thiophene adsorbed on hydroxylated α-Al2O3(0001), with 15.3 bridging OH per nm², coverage 0.73 per nm², intact
functional: ωB97M-V//r2SCAN+rVV10
remark: not checked against measurements
adsorbate binding energy Eb (more negative = stronger binding): -0.54 eV